DFT results

According to r2SCAN, the (311) facet of Sc2OsIr (space group Fm-3m) has a workfunction of 3.53 eV.
At the PBE level, the (130) facet of YPb2 (space group Cmcm) shows a workfunction of 3.61 eV.
According to r2SCAN, the (11-20) facet of WC-type RuB has a workfunction of 4.29 eV.
According to r2SCAN, the (01-12) surface of Y2Rh3Ge (space group R-3m) has a workfunction of 3.67 eV.